First-principles data

1. Ni$_{2}$Si$_{2}$Y (space group I4/mmm, no. 139): r2SCAN density 5.89 g/cm^3, signed distance to the hull of all other phases (positive above) -60 meV per atom, atomisation energy per atom 5.43 eV per atom, electronic DOS g(E$_{F}$) 0.58 per eV per atom